Calculated properties

ordered LiTa₀.₅Nb₀.₅O₃ in R3̄, rhombohedral, (112̄0) facet, 10.4 Å film by HSE06@PBE (remark: doubtful: the cells may differ in a second way, such as a distortion that only some of them made, so their differences needn't come from the stated change) -> EA 2.89 eV
ordered Ga₀.₄Al₀.₆ in C2/m, monoclinic, (010) facet, 7.4 Å film by r²SCAN (remark: doubtful) -> average DOS within approximately ±0.2 eV of the Fermi level 0.319 states/eV per atom
CuPt-ordered Ga2AsSb in R3m, Ge substituting for As, 1 in 7 by LDA (remark: doubtful: it includes the strain energy of another functional's geometry) -> substitution energy 0.66 eV
ordered In₀.₅Al₀.₅P₀.₅Sb₀.₅ in R3m, rhombohedral by PBE -> computed energy separation between the highest filled and lowest empty states 0.053 eV
Ta₂O₅ in Pmmn, orthorhombic, (010) facet, 19.7 Å film by PBE -> VBM depth below vacuum 5.61 eV
FePI in Pmn21 by PBEsol -> a 3.540 Å, b-axis lattice constant 5.046 Å, length of lattice vector c 5.833 Å
YNbO₄ in P2₁, monoclinic, (100) facet, 5.2 Å film by r²SCAN -> VBM depth below vacuum 7.13 eV
ordered Ga₀.₅Al₀.₅N in P3m1, trigonal, neutral Al vacancy, 36-atom cell by PBEsol -> avg. 1NN radial relaxation around the defect (+ outward, − inward) 0.225 Å, greatest distance moved by any host atom 0.244 Å
K₄HfCS₆ in Imm2, orthorhombic, (010) facet, 5.7 Å film by optB86b-vdW (remark: doubtful: it includes the strain energy of another functional's geometry) -> surface energy 0.36 J m⁻²
Ta₃B₂ in P4/mbm, tetragonal, (100) facet, 6.2 Å film by PBE -> computed band-gap energy 0.00 eV
TiIrO₄ in Cmmm, orthorhombic, neutral Ir vacancy, 24-atom cell by PBE -> average DOS within approximately ±0.4 eV of the Fermi level 0.528 states/eV per atom
ordered Ta₀.₅Nb₀.₅B in Amm2, orthorhombic by SevenNet-l3i5 (machine-learned potential) -> bulk modulus K 259 GPa
ScBi2FeO6 in R3, neutral O interstitial, 30-atom cell, from the pure elements by r2SCAN+rVV10 (remark: not the ground state; doubtful: it includes the strain energy of another functional's geometry) -> energy of formation 1.79 eV
Li2VO2 in C2/m, neutral V vacancy, 30-atom cell by PBEsol -> net spin magnetization integrated over the cell 3 μ_B, maximum local spin moment 2.326 μ_B
CsI in Fm-3m, (110) surface, 8.3 Å film by PBE -> surface energy 0.14 J m⁻²
ordered In₀.₆Al₀.₄P₀.₆As₀.₄ in R3m, rhombohedral, (112̄0) facet, 6.2 Å film by PBE -> mean nearest-neighbor separation 2.481 Å, slab thickness between the outermost nuclei 4.976 Å, minimum atomic pair distance r_min 2.332 Å
RuIr, (0001) surface slab, about 9 Å thick ({0001} on the underlying hexagonal axes), with Co for the outermost Ir by PBE -> average DOS within approximately ±0.2 eV of the Fermi level 1.321 states/eV per atom, spin polarisation near the Fermi level -32.43 %, maximum local spin moment 1.628 μ_B
Zn₂Al₃ in C2/m, monoclinic, substitutional In on the Zn site, 1 in 14 by PBEsol -> substitution energy 0.57 eV
ordered Ge₀.₅SiSn₀.₅C in P3m1, trigonal, neutral Ge-on-Si antisite defect (next to 4 C), 24-atom cell, from the pure elements by PET-MAD-S 1.6 (machine-learned potential) -> energy of formation 0.72 eV
alpha-Sn in Fd-3m, B substituting for Sn, 1 in 32 by r²SCAN (remark: doubtful) -> substitution energy 1.51 eV
ScInSi₂O₇ in C2, monoclinic, neutral interstitial Si, 33-atom cell by r²SCAN -> greatest distance moved by any host atom 0.664 Å
TiNb₂N₃ in Cmcm, orthorhombic, (010) facet, 15.3 Å film by r²SCAN -> surface energy 2.22 J m⁻²
Au in Im3̄m, cubic, (110) facet, 9.2 Å film by r²SCAN -> average DOS within approximately ±0.2 eV of the Fermi level 0.290 states/eV per atom
ordered InSbS₁.₅Te₁.₅ in Cm, monoclinic, atomically thin sheet, 2 layers by PBE+D3(BJ) -> computed minimum direct band gap 0.210 eV